First-principles data

According to DD-r2SCAN, an O vacancy defect (VO) in HZO in Pc (on the O site with 2 Hf + 2 Zr neighbours at a mean 2.19 Å, net spin 0 μB at charge 0 and 1 μB at charge -1, in a metastable form at charge 0) (remark: from an extrapolated curve; such barriers missed their lab check, and real ones can be far lower) has a classical capture barrier from the configuration-coordinate curves (electron capture at charge 0) of 0.00 eV.